Task: estimate the HSE06 result for Nb3FeBi6O18 (space group P1, no. 1).
Answer: theoretical min. direct gap 3.69 eV and theoretical electronic band gap Eg with SOC included 3.53 eV

Task: estimate the r2SCAN result for BaAgZnIn2 (space group Imm2).
Answer: ε2^inter(0.5 eV) 48, ε2^inter(0.75 eV) 30, ε2^inter(1 eV) 26, ε2^inter(1.25 eV) 28, ε2^inter(1.5 eV) 20 and ε2^inter(2 eV) 23

Q: What does r2SCAN+U give for ZrCr2Sr3O9 (space group C2, no. 5)?
A: The rigidity modulus is 107 GPa, the elastic modulus (E) is 266 GPa, the Poisson's ratio is 0.25, the ρ is 5.51 g cm⁻³, the bulk modulus of elasticity is 175 GPa and the universal anisotropy factor AU is 0.02.

Q: What does r2SCAN shifted to the HSE06 gap give for NpRhNa2Se4 (space group P2/m, no. 10)?
A: The theoretical E_onset − Eg is 0.15 eV, the E_onset (direct absorption, α = 10/μm) is 1.00 eV, the 589 nm absorption coefficient due to k-conserving transitions is 16 per μm and the ideal solar conversion efficiency of a 0.5 micron thick PV cell without phonon-assisted absorption is 20.9 %.

Q: What does r2SCAN+U give for RaFeOsO6 (space group P312)?
A: The distance to the convex hull is 14 meV/atom, the ρ is 6.82 g cm⁻³ and the formation energy E_f calculated with spin–orbit coupling (SOC) is -1.800 eV atom⁻¹.

Q: What does r2SCAN+rVV10 give for C3HI2NS (space group P21/c)?
A: The effective electron mass in the b direction is 1.5 m_e, the effective mass of electrons in the [10−1] direction is 2.3 m_e and the electron mass 6° off the [101] direction is 6.0 m_e.

Q: What does r2SCAN+U give for Na3MoP2O8 (space group P-3m1, no. 164)?
A: The hole effective mass in the ab plane is 1.9 m_e.

Q: What does r2SCAN give for Pt6Pd5Sb (space group Immm, no. 71)?
A: The mean Bader basin volume V_Bader of Pd is 14.2 Å^3, the mean Bader basin volume V_Bader of Pt is 16.6 Å^3 and the mean Bader basin volume V_Bader of Sb is 14.8 Å^3.

Task: estimate the r2SCAN result for Sn2Pt2Sr (space group C2/m, no. 12).
Answer: width of the energy range where the principal components of Re ε differ in sign 0.00 eV and average interband ε₂ between 800 and 2500 nm 28

Task: estimate the r2SCAN+U shifted to the HSE06 gap result for Ni2ZnO4 (space group P1, no. 1).
Answer: long-wavelength refractive index 2.85, electronic dielectric constant 8.14, index of refraction at 589 nm 3.30, long-wavelength Δn 0.112, birefringence at 589 nm 0.324 and E_onset (direct absorption, α = 1/μm) 1.56 eV

Q: What does r2SCAN give for Eu2Si (space group Pnma, no. 62)?
A: The ε2^inter(0.5 eV) is 38, the ε2^inter(0.75 eV) is 22, the ε2^inter(1 eV) is 14, the ε2^inter(1.25 eV) is 8.9, the ε2^inter(1.5 eV) is 11 and the ε2^inter(2 eV) is 16.

Q: What does r2SCAN+U+rVV10 give for RuMnCsCl6 (space group P312, no. 149)?
A: The Ru–Cl nearest-neighbor distance is 2.37 Å, the Mn–Cl nearest-neighbor distance is 2.53 Å and the Cs–Cl nearest-neighbor distance is 3.41 Å.